a single Mo adatom on Ru(0001) under 3% of biaxial compression by DFT-PBEsol (remark: not checked against measurements) -> hopping barrier along the easiest diffusion direction 0.556 eV
a single Mo adatom on Cu(111) with Pt in a quarter of its top layer by RPBE (remark: not checked against measurements; the added element's arrangement is assumed) -> hopping barrier along the easiest diffusion direction 0.259 eV
single Mo adatom on Mo(110) with 25% of the surface-layer atoms replaced by Ir by r2SCAN+rVV10 (remark: not checked against measurements; the added element's arrangement is assumed) -> hopping barrier along the easiest diffusion direction 1.102 eV, energy barrier for the exchange mechanism with a surface atom 1.787 eV